Simulation summary

When Ge on Al's site next to interstitial N in wurtzite AlN (space group P63mc) (charge +1, spin 1/2, about Cs symmetry, nucleus: Al with 4 N at 1.86 to 1.88 Å, 1.88 Å from the atom with the most spin) is calculated with PBEsol on HSE06 geometries, the aluminum-27 nuclear quadrupole coupling eQV_zz/h is 8.67 MHz and the local spin population from Voronoi analysis is 0.009 electrons.